Calculated properties

## Mn7SiO12 (I41/acd), at 300 K
r2SCAN+U results
single-grain lattice thermal conductivity κl (a axis, 100 nm grain): 2.3 W/(m K)
κL ∥ b (within one 100 nm grain): 2.3 W/(m K)
intragrain lattice thermal conductivity along c for a grain size of 100 nm: 2.5 W/(m K)

## BeZnSi2P4 (#82), temperature: 300 K
r2SCAN meta-GGA results
single-grain lattice thermal conductivity κl (a axis, 100 nm grain): 12 W/(m K)
κL ∥ b (within one 100 nm grain): 12 W/(m K)
intragrain lattice thermal conductivity along c for a grain size of 100 nm: 9.4 W/(m K)

## YMnS3 (#62), temperature: 300 K
r2SCAN meta-GGA results
single-grain lattice thermal conductivity κl (a axis, 100 nm grain): 1.4 W/(m K)
κL ∥ b (within one 100 nm grain): 1.6 W/(m K)
intragrain lattice thermal conductivity along c for a grain size of 100 nm: 1.3 W/(m K)

## YCl3 (#12), temperature: 300 K
r2SCAN+rVV10 results
single-grain lattice thermal conductivity κl (a axis, 100 nm grain): 1.1 W/(m K)
κL ∥ b (within one 100 nm grain): 1.1 W/(m K)
intragrain lattice thermal conductivity along c for a grain size of 100 nm: 0.52 W/(m K)

## LaSnSbO6 (P312), at 600 K
r2SCAN meta-GGA results
single-grain lattice thermal conductivity κl (a axis, 100 nm grain): 3.7 W/(m K)
κL ∥ b (within one 100 nm grain): 3.7 W/(m K)
intragrain lattice thermal conductivity along c for a grain size of 100 nm: 2.6 W/(m K)

## Cs2TiGe3O9 (P63/m), at 300 K
r2SCAN meta-GGA results
single-grain lattice thermal conductivity κl (a axis, 100 nm grain): 1.4 W/(m K)
κL ∥ b (within one 100 nm grain): 1.4 W/(m K)
intragrain lattice thermal conductivity along c for a grain size of 100 nm: 2.2 W/(m K)

## GaTaO4 (C2/m), at 600 K
r2SCAN meta-GGA results
single-grain lattice thermal conductivity κl (a axis, 100 nm grain): 2.2 W/(m K)
κL ∥ b (within one 100 nm grain): 3.4 W/(m K)
intragrain lattice thermal conductivity along c for a grain size of 100 nm: 2.7 W/(m K)

## Sr2MnHfO6 (C2/m), at 300 K
r2SCAN+U results
single-grain lattice thermal conductivity κl (a axis, 100 nm grain): 3.9 W/(m K)
κL ∥ b (within one 100 nm grain): 4.0 W/(m K)
intragrain lattice thermal conductivity along c for a grain size of 100 nm: 4.3 W/(m K)